Calculated properties

| Formula | Case | Functional | Remark | Result |
|---|---|---|---|---|
| the gas-phase reaction [MoF4]2 → 2 MoF4 | - | PBE0-D3(BJ) | not checked against measurements; a ground state's spin is unsure | dissociation enthalpy ΔH at 298 K 87.5 kJ mol⁻¹; entropy of reaction at 298 K and 1 bar 176 J/(mol K) |
| bare Pt(111) surface | one impact of a neutral 4 eV Xe atom, angle to normal: 45°, impact parameters: 0.92 Å and 1.05 Å (two top-layer Pt atoms), slab temperature: 0 K, depth origin: topmost host atom, positive downward | r²SCAN molecular dynamics | one trajectory, not a mean | projectile's kinetic energy 154.1 fs into the simulation 1.50 eV; projectile's kinetic energy 178.1 fs into the simulation 1.72 eV; projectile's kinetic energy 214.1 fs into the simulation 2.15 eV; projectile's kinetic energy 250.1 fs into the simulation 2.27 eV; projectile's kinetic energy 322.1 fs into the simulation 2.23 eV; projectile's kinetic energy 358.1 fs into the simulation 2.20 eV |